Simulation summary

PET-MAD-S 1.6 (machine-learned potential) run on SrZnGaGe₂ (I4̄m2, no. 119) (remark: doubtful: it relaxed to a cell whose proportions differ from the given one's by over 8%; without LO-TO splitting) finished: top zone-centre optical mode = 186 cm-1
r²SCAN run on ordered Cd₀.₈Mg₀.₂S₀.₈Te₀.₂ (I4̄m2, no. 119) finished: D_calc = 4.563 g/cm3, average nearest-neighbor distance = 2.557 Å, length of lattice vector a = 4.250 Å, cell length c = 29.41 Å, mean bond length between the Mg site and its 4 nearest neighbours = 2.473 Å
GGA-PBEsol run on SrMg2Zr3N6 (C2/m) finished: V/N = 12.5 Å3/atom
GGA-PBEsol run on GaAl₃N₃P (Cm, no. 8), +3% biaxial strain in the (010) plane, other dimensions held finished: density of states N(E) averaged over approximately EF ± 0.2 eV = 0.075 states/eV per atom, ΔE vs. the undeformed cell = 21.95 meV atom⁻¹, mean in-plane normal stress in the tension-positive convention = 8.441 GPa
rVV10 run on Ge2TeSe4S2 (C2), -3% uniaxial strain along [010], other dimensions held (remark: without LO-TO splitting) finished: top zone-centre optical mode = 296 cm-1
PET-MAD-S 1.6+D3(BJ) (machine-learned potential) run on CuBS2 (I-42d), +3% uniaxial strain along [001] finished: orientation-averaged phonon thermal conductivity at 300 K = 11.63 W/(m·K), lattice thermal conductivity perpendicular to the c axis at 300 K = 10.90 W/(m·K), lattice contribution to the c-axis thermal conductivity at 300 K = 13.09 W/(m·K), lattice thermal conductivity (κxx + κyy + κzz)/3 at 300 K with one isotope per element = 11.80 W/(m·K)
PET-OMAD-S (machine-learned potential) run on SrAs₂SeS₃ (P1, no. 1) finished: V/N = 26.5 Å3/atom
GGA-PBEsol run on CaMg₆Y (P6̄m2, no. 187) finished: elastic modulus C33 = 79.32 GPa, elastic modulus C44 = 19.28 GPa, Poisson's ratio νH in the Hill approximation = 0.326, longitudinal wave velocity of the polycrystalline aggregate = 4.970 km/s, aggregate shear-wave velocity VS = 2.528 km/s, Debye temperature derived from elastic moduli = 287.2 K
r²SCAN run on Be₂CdS₂Se (Cmc2₁, no. 36) (remark: without LO-TO splitting) finished: top zone-centre optical mode = 556 cm-1
AM05 run on ordered K₀.₂₅Rb₀.₇₅SrBi (I4mm, no. 107), +3.6% biaxial strain in the (001) plane, other dimensions held finished: calculated lowest direct band-gap energy E_dir = 0.627 eV
r²SCAN run on MnZnP₂O₇ (C2, no. 5) finished: aggregate shear-wave velocity VS = 3.514 km/s, Debye temperature derived from elastic moduli = 527.0 K
N12 run on FeCo4Pd (P2/m) finished: enthalpy of formation = 0.07 eV/atom
rigid-ion Morse (force field) run on zinc zirconate (Pnma, no. 62) (remark: without LO-TO splitting) finished: top zone-centre optical mode = 853 cm-1
GGA-PBEsol run on Nb₃Co (Pm3̄n, no. 223) finished: density of states N(E) averaged over approximately EF ± 0.2 eV = 0.864 states/eV per atom, Hill shear modulus = 87.95 GPa, E_Hill = 231.2 GPa, elastic modulus C11 = 394.6 GPa, elastic modulus C12 = 113.8 GPa, elastic modulus C44 = 63.71 GPa
mBEEF run on 2H-SiC (P63mc), +2.25% shear strain between [11-20] and [1-100] finished: calculated bandgap energy = 2.75 eV; vs experiment: unstrained SiC (2H, P63mc): band gap 3.2 eV
r²SCAN run on CuGa₂AsS₂ (I4̄m2, no. 119), +1% uniaxial strain along [100] finished: lowest zone-center optical phonon frequency (negative if imaginary) = 72.65 cm-1
AM05 run on ordered SrMgAuSi₁.₅Ge₀.₅ (C2, no. 5) (remark: doubtful: it includes the strain energy of another functional's geometry) finished: enthalpy of formation = -0.53 eV/atom
PET-OMAD-S (machine-learned potential) run on Nb₂V₃Zn (Amm2, no. 38) finished: enthalpy of formation = 0.05 eV/atom
optB88-vdW run on InBiTa₂O₈ (P1̄, no. 2) finished: calculated lowest direct band-gap energy E_dir = 3.225 eV
r²SCAN run on CaAl₂Sb₂ (R3̄m, no. 166) finished: enthalpy of formation = -0.53 eV/atom
r2SCAN+D4 run on Ba₃In₂As₄ (C2/c, no. 15) finished: V/N = 32.3 Å3/atom
r²SCAN run on MnIn (P6/mmm, no. 191), +1% uniaxial strain along [11-20] finished: mean ε_trans = -0.203 %
r²SCAN run on ZrIr2Ni (P4/mmm) finished: ρλ figure of merit for basal-plane transport = 8.303 10⁻¹⁶ Ω m², ρλ along the c-axis = 12.15 10⁻¹⁶ Ω m²
LDA run on Cu3Au2Sn (C2/m), -1% biaxial strain in the (010) plane (remark: doubtful: it relaxed to a cell whose proportions differ from the given one's by over 8%) finished: V/N = 14.8 Å3/atom